Simulation summary

Compound	Space group	Theory	Result
AuNO₃	R3̄c	GGA-PBEsol	volumetric mass density 6.557 g/cm^3; mean nearest-neighbour (NN) spacing 1.500 Å; a-axis length 4.951 Å; lattice constant c 18.54 Å; mean Au-site bond distance (CN = 6) 2.426 Å
MgZn3O4	P-4m2	r2SCAN meta-GGA	volumetric mass density 5.004 g/cm^3; mean nearest-neighbour (NN) spacing 1.969 Å; a-axis length 3.230 Å; lattice constant c 9.047 Å; mean O-site bond distance (CN = 4) 1.972 Å
AlMo₄Ru₃	P4/mmm	GGA-PBEsol	volumetric mass density 10.24 g/cm^3; mean nearest-neighbour (NN) spacing 2.701 Å; a-axis length 2.764 Å; lattice constant c 15.16 Å; mean Mo-site bond distance (CN = 12) 2.736 Å
TaNi2Cu	P4/mmm	r2SCAN meta-GGA	volumetric mass density 11.91 g/cm^3; mean nearest-neighbour (NN) spacing 2.525 Å; a-axis length 3.054 Å; lattice constant c 5.410 Å; mean Ta-site bond distance (CN = 10) 2.619 Å